DFT results

| Formula | Case | Method | Remark | Result |
|---|---|---|---|---|
| superlattice built from repeated rutile TiO₂/ZrO₂ (110) bilayers | alternating 3 and 1 cation layers, zero stress, space group Pm | HSE06 on r2SCAN+rVV10 geometries | not checked against measurements; the rutile cell can't hold a distortion that may lower it; functionals give different space groups | computed band-gap energy 3.73 eV |
| wurtzite Al₀.₆₇Sc₀.₃₃N co-doped with Mg on 4.17% of cation sites and O on 4.17% of anion sites | zero external stress, random alloy modelled by one Al₃₀Sc₁₆Mg₂N₄₆O₂ SQS | HSE06 on r2SCAN+rVV10 geometries | this method missed its lab check | computed band-gap energy (counting any defect levels) 4.44 eV |
| indium-doped wurtzite GaN (33.3% of cation sites) | Ga₃₂In₁₆N₄₈ SQS (one configuration), (0001) film strained biaxially by -3%, homogeneous +P to -P or reverse switching through the layered hexagonal structure | HSE06 on r2SCAN+rVV10 geometries | - | computed band-gap energy (at the transition state) 1.94 eV |
| monoclinic (P21/c) ZrO2 with Er on 6.25% of the cation sites and compensating vacancies on 1.56% of the O sites | clamped to the polar phase's (111) plane at +2% biaxial strain, in its own lowest orientation, one quasi-random Zr30Er2O63 cell | HSE06 on r2SCAN+rVV10 geometries | not checked against measurements; 4f levels left out | computed band-gap energy (counting any defect levels) 5.12 eV |
| tetragonal (P42/nmc) ZrO2 with Sn on 37.5% of the cation sites | stress-free, one quasi-random Zr20Sn12O64 cell | DFT-HSE06 | not checked against measurements; the tetragonal cell is distorted, and is tetragonal only on average | computed band-gap energy (counting any defect levels) 4.98 eV |
| layered hexagonal phase of Al₀.₇₅Sc₀.₂₅N containing calcium at 4.17% and zirconium at 4.17% of the cation sites, constrained to stay flat | zero external stress, random alloy modelled by one Al₃₂Sc₁₂Zr₂Ca₂N₄₈ SQS | DFT (LDA) | the same calculation in HSE06 missed its lab check | computed band-gap energy (counting any defect levels) 1.54 eV |
| Zn/Hf co-substituted wurtzite AlN with cation-site fractions of 8.33% Zn and 8.33% Hf | zero external stress, random alloy modelled by one Al₄₀Zn₄Hf₄N₄₈ SQS | DFT-r2SCAN | the same calculation in HSE06 missed its lab check | computed band-gap energy (counting any defect levels) 2.94 eV |
| zinc blende Zn0.67Mg0.33O with Be on 16.7% of the cation sites | stress-free, one quasi-random Zn24Mg16Be8O48 cell | HSE06 on r2SCAN+rVV10 geometries | this method missed its lab check | computed band-gap energy (counting any defect levels) 3.69 eV |
| 180° domain boundary on (101̄0) in wurtzite MgSe | (10-10) inversion domain boundary, IDB* structure, εxx = εyy = +3% with z ∥ c | HSE06 on r2SCAN+rVV10 geometries | not checked against measurements; small changes of the gap are unreliable | computed band-gap energy (of a single domain, on the supercell's k-mesh) 3.24 eV; computed band-gap energy (with the walls, on the supercell's k-mesh) 3.21 eV; VBM position relative to the single-domain VBM 0.03 eV; conduction band minimum relative to that of a single domain 0.00 eV |
| 8-formula-unit perovskite SrTiO₃ cell containing 2 La in place of Sr and 1 vacant Sr site | energetically most favorable arrangement found, stress-free cell (P4̄m2) | DD-PBE0 on r2SCAN+rVV10 geometries | not checked against measurements | computed band-gap energy 3.55 eV |
| tetragonal (P42/nmc) HfO2 with Mg on 3.12% of the cation sites and compensating vacancies on 1.56% of the O sites | clamped to the polar phase's (111) plane at -3% biaxial strain, in its own lowest orientation, one quasi-random Hf31MgO63 cell | DFT-r2SCAN | not checked against measurements; the tetragonal cell is distorted, and is tetragonal only on average | computed band-gap energy (counting any defect levels) 4.31 eV |
| wurtzite AlN with Ca on 16.7% of the cation sites and Ti on 16.7% of the cation sites | (0001) film at -3% biaxial strain, one quasi-random Al32Ca8Ti8N48 cell | HSE06 on r2SCAN+rVV10 geometries | this method missed its lab check | computed band-gap energy (counting any defect levels) 2.44 eV |
| ilmenite-type AgNbO3 | stress-free, space group R-3 | HSE06 on r2SCAN+rVV10 geometries | not checked against measurements; the ilmenite-type cell's phonons weren't tested | computed band-gap energy 4.01 eV |
| layered hexagonal (held flat) Al₀.₇₅Sc₀.₂₅N with O on 6.25% of anion sites and compensating vacancies on 2.08% of cation sites | zero external stress, random alloy modelled by one Al₃₅Sc₁₂N₄₅O₃ SQS | HSE06 on r2SCAN+rVV10 geometries | this method missed its lab check | computed band-gap energy (counting any defect levels) 3.38 eV |
| Ce-doped polar orthorhombic ZrO₂ (Pca2₁) with Ce on 6.25% of cation sites | epitaxially strained to the (001) plane of the polar phase at -3% biaxial strain, in its own lowest-energy orientation, single Zr₃₀Ce₂O₆₄ SQS | r2SCAN+rVV10 | not checked against measurements | computed band-gap energy (counting any defect levels) 2.49 eV |
| 5-layer stack of WSe2 in AbA CaC AbA BaB AbA stacking | stacking notation starts at the bottom, capitals mark anions | optB86b-vdW | not checked against measurements | computed band-gap energy 1.07 eV |
| polar orthorhombic (space group No. 29) ZrO₂ with Al on 6.25% of cation sites, compensating V_O on 1.56% and uncompensated V_O on 3.12% of O sites | stress-free, one Zr₃₀Al₂O₆₁ SQS, homogeneous ferroelectric reversal along the tetragonal-mediated path | HSE06 on r2SCAN+rVV10 geometries | - | computed band-gap energy (at the transition state) 1.51 eV |
| tetragonal (P42/nmc) HfO2 with N on 1.56% of the anion sites and F on 1.56% of the anion sites | Hf₃₂O₆₂NF periodic cell, no epitaxial constraint, relaxed lattice | DFT (LDA) | not checked against measurements | computed band-gap energy (counting any defect levels) 3.95 eV |
| GaN with 8.33% cation-site Lu doping in the layered-hexagonal (h-BN-type) phase, layers held planar | on a wurtzite-phase (0001) template at +1% epitaxial strain, single quasirandom Ga₄₄Lu₄N₄₈ supercell | DFT-PBEsol | the same calculation in HSE06 missed its lab check | computed band-gap energy (counting any defect levels) 1.62 eV |
| polar orthorhombic (Pca21) ZrO2 with Gd on 3.12% of the cation sites, Sc on 3.12% of the cation sites and compensating vacancies on 1.56% of the O sites | stress-free, one quasi-random Zr30GdScO63 cell, lowest unconstrained path found for polarization reversal in 32 formula units | HSE06 on r2SCAN+rVV10 geometries | 4f levels left out | computed band-gap energy (at the transition state) 5.24 eV |
| tetragonal (P42/nmc) Hf0.5Zr0.5O2 with Ga on 6.25% of the cation sites and compensating vacancies on 1.56% of the O sites | clamped to the polar phase's (111) plane at 0% biaxial strain, in its own lowest orientation, one quasi-random Hf15Zr15Ga2O63 cell | DFT-r2SCAN | not checked against measurements; the tetragonal cell is distorted, and is tetragonal only on average | computed band-gap energy (counting any defect levels) 4.66 eV |
| tetragonal (P42/nmc) ZrO2 with Ge on 3.12% of the cation sites | stress-free, one quasi-random Zr31GeO64 cell | HSE06 on r2SCAN+rVV10 geometries | not checked against measurements | computed band-gap energy (counting any defect levels) 5.72 eV |
| Sr-substituted polar orthorhombic HfO₂ with Sr on 3.12% of cation sites and 1.56% of the O sites vacant to compensate it | epitaxially strained to the (001) plane of the polar phase at -1% biaxial strain, in its own lowest-energy orientation, single Hf₃₁SrO₆₃ SQS | r2SCAN+rVV10 | not checked against measurements | computed band-gap energy (counting any defect levels) 4.21 eV |
| tetragonal (P42/nmc) ZrO₂ co-doped with 6.25 at.% La and 6.25 at.% Ta (cation basis) | epitaxially strained to the (001) plane of the polar phase at +2% biaxial strain, in its own lowest-energy orientation, single Zr₂₈La₂Ta₂O₆₄ SQS | DFT (LDA) | not checked against measurements; the tetragonal cell is distorted, and is tetragonal only on average | computed band-gap energy (counting any defect levels) 3.80 eV |